Simulation summary

| Compound | Symmetry | System | Theory | Remark | Result |
|---|---|---|---|---|---|
| CuMg(SeO3)2 | C2/m | - | r²SCAN | - | square root of the per-axis mean-square displacement (MSD) of Cu at 0 K 0.043 angstrom; square root of the per-axis mean-square displacement (MSD) of Mg at 0 K 0.054 angstrom; square root of the per-axis mean-square displacement (MSD) of Se at 0 K 0.040 angstrom; square root of the per-axis mean-square displacement (MSD) of O at 0 K 0.060 angstrom |
| YBiO4 | C2/c | holes | r²SCAN+SOC | The undoped crystal's own electrons and holes change the coefficient by 10 μV/K or more up to 10¹⁸ per cm³ at 900 K, and the second set's often at heavier doping and lower temperature too. Those values hang on the gap, and on giving electrons and holes the same relaxation time. r2SCAN usually makes a gap too narrow. HSE06 gives these bands a gap of 2.27 eV | thermoelectric power (TEP) at room temperature with doping of 1e+18 per cubic centimetre 665 uV/K; thermoelectric power (TEP) at room temperature with doping of 1e+19 per cubic centimetre 467 uV/K; thermoelectric power (TEP) at room temperature with doping of 1e+20 per cubic centimetre 275 uV/K; thermoelectric power (TEP) at room temperature with doping of 1e+21 per cubic centimetre 121 uV/K |